First-principles data

PBEsol on HSE06 geometries gives Sn on Si's site next to interstitial Cr in diamond cubic Si [Fd-3m] (charge +1, spin 5/2, about C2v symmetry, nucleus: Si with 4 Si at 2.34 to 2.36 Å, 4.54 Å from the atom with the most spin, mean of 4 alike) a net unpaired spin inside the atomic Voronoi polyhedron of 0.012 electrons.